rev-vdW-DF2 gives BaSnCl4 (R-3m) (remark: doubtful) a hole conductivity effective mass (directional harmonic mean) of 2.183 m_0. r²SCAN predicts that MoCrO6 (Amm2) (+1.5% biaxial strain in the (001) plane, other dimensions held) has a hole conductivity effective mass (directional harmonic mean) of 1.602 m_0, an energy difference ΔE with respect to the unstrained lattice of 3.745 meV atom⁻¹ and an average in-plane stress (σxx + σyy)/2 (tensile > 0) of 3.143 GPa. vdW-DF-cx gives BaSrTi2O6 (Pm, #6) (+1.6% biaxial strain in the (100) plane, other dimensions held) a hole conductivity effective mass (directional harmonic mean) of 1.232 m_0. LDA (VWN) predicts that InAl2PAs2 (I-4m2) (at 2 GPa) has a hole conductivity effective mass (directional harmonic mean) of 0.200 m_0. PBE predicts that Cd5ZnS6 (C2/m, #12) (remark: doubtful) has a hole conductivity effective mass (directional harmonic mean) of 0.673 m_0. PW91 predicts that Zn2SnSiO6 (R3) (-2.4% biaxial strain in the (0001) plane) (remark: doubtful) has a hole conductivity effective mass (directional harmonic mean) of 1.815 m_0. Experimentally, TiO2 (anatase, I41/amd) has a hole mass of 0.8 m_e. PBEsol+U gives TiO2 (P42/nmc) (remark: doubtful) a hole conductivity effective mass (directional harmonic mean) of 1.230 m_0. mBJ gives SnMgSiGeN4 (Cm, #8) (+2% biaxial strain in the (001) plane) (remark: doubtful) a hole conductivity effective mass (directional harmonic mean) of 0.750 m_0. PBE gives MgSiO3 (C2/m, #12) (+0.75% uniaxial strain along [010]) a hole conductivity effective mass (directional harmonic mean) of 2.713 m_0, an energy difference ΔE with respect to the unstrained lattice of 0.554 meV atom⁻¹ and an axial stress under uniaxial loading (tensile positive) of 2.278 GPa. PBE predicts that ScSi2NbO8 (I-4m2, #119) has a hole conductivity effective mass (directional harmonic mean) of 2.562 m_0. PBEsol gives Na6SnWO8 (P2, #3) (remark: doubtful) a hole conductivity effective mass (directional harmonic mean) of 2.667 m_0. PBEsol gives SiGeN2O (P2_1, #4) (remark: doubtful) a hole conductivity effective mass (directional harmonic mean) of 1.975 m_0. rev-vdW-DF2 gives Sn4SSe3 (Pm, #6) a hole conductivity effective mass (directional harmonic mean) of 0.299 m_0. PBEsol gives Zn2SiGeN4 (Pc, #7) (-1% biaxial strain in the (001) plane) (remark: doubtful) a hole conductivity effective mass (directional harmonic mean) of 1.069 m_0. PW91 predicts that Cd2Mg3S4Te (R3m) has a hole conductivity effective mass (directional harmonic mean) of 0.321 m_0. PBE+D3(BJ) predicts that AuCl (P4_2/ncm, #138) has a hole conductivity effective mass (directional harmonic mean) of 0.744 m_0. PBEsol gives La4Zr3O12 (R-3, #148) (-1% biaxial strain in the (0001) plane) (remark: doubtful) a hole conductivity effective mass (directional harmonic mean) of 1.148 m_0. r²SCAN predicts that LiAlS2 (P3m1, #156) (remark: doubtful) has a hole conductivity effective mass (directional harmonic mean) of 0.966 m_0. GLLB-SC predicts that YScGaN3 (P3m1, #156) (+1.5% biaxial strain in the (0001) plane) has a hole conductivity effective mass (directional harmonic mean) of 0.638 m_0. PBEsol predicts that Li7SbO6 (R3, #146) (remark: doubtful) has a hole conductivity effective mass (directional harmonic mean) of 4.849 m_0. PBEsol gives GaAlAs2 (P3m1, #156) (+2.4% biaxial strain in the (0001) plane) a hole conductivity effective mass (directional harmonic mean) of 0.132 m_0. LDA gives PbZnSe2 (R3m) (on the lattice of PbCdSe2) a hole conductivity effective mass (directional harmonic mean) of 0.666 m_0. r²SCAN+rVV10 predicts that Zr2S3Se (P3m1, #156) has a hole conductivity effective mass (directional harmonic mean) of 0.338 m_0, a G_VRH of 25.02 GPa, a Young's modulus (Voigt–Reuss–Hill average) of 61.15 GPa, a C11 of 135.9 GPa and a C12 of 27.77 GPa. r²SCAN+rVV10 gives KFeHf2O6 (Amm2, #38) (remark: not the ground state) a hole conductivity effective mass (directional harmonic mean) of 1.822 m_0 and a largest on-site spin moment of 3.683 μB.